SrMg2PtSn (I4mm)
functional: r²SCAN
ΔEf: -0.66 eV atom⁻¹

RaEuHfSnO6 (F-43m)
functional: r²SCAN
Vzz at the Ra nucleus: 0.00 ×10²¹ V/m²
Vzz at the Eu nucleus: 0.00 ×10²¹ V/m²
Vzz at the Hf nucleus: 0.00 ×10²¹ V/m²
Vzz at the Sn nucleus: 0.00 ×10²¹ V/m²
Vzz at the O nucleus: 4.94 ×10²¹ V/m²
(Vxx − Vyy)/Vzz at the O site: 0.56

Ti6Ir5Ge (C2/m)
functional: r²SCAN
number of 4p electrons per germanium atom in filled states: 3.2
germanium 4p band centre (filled states only, Fermi level at zero): -3.96 eV

TaNb2Fe5B2 (P4/mbm)
functional: r²SCAN
closest Fe–B contact distance: 2.09 angstrom
closest Ta–Fe contact distance: 2.53 angstrom
closest Nb–B contact distance: 2.54 angstrom

RbAgTc2O8 (C2/m)
functional: r²SCAN
number of 2p electrons per oxygen atom in filled states: 4.7
mean energy of the filled oxygen 2p states measured from the valence band edge: -3.15 eV

MgRhGe (P4/nmm)
functional: r²SCAN
average interband dielectric loss factor ε″ over the 800–2500 nm band: 17

SrB2S3O13 (Pnma)
functional: r²SCAN
number of 2p electrons per boron atom in filled states: 1.1
mean energy of the filled boron 2p states measured from the valence band edge: -7.05 eV
number of 3p electrons per sulfur atom in filled states: 1.3
mean energy of the filled sulfur 3p states measured from the valence band edge: -6.46 eV
number of 2p electrons per oxygen atom in filled states: 4.9
mean energy of the filled oxygen 2p states measured from the valence band edge: -3.05 eV

Cs2LiNpI6 (R-3m)
functional: r2SCAN+U
total magnetic moment per atom: 0.40 μ_B/atom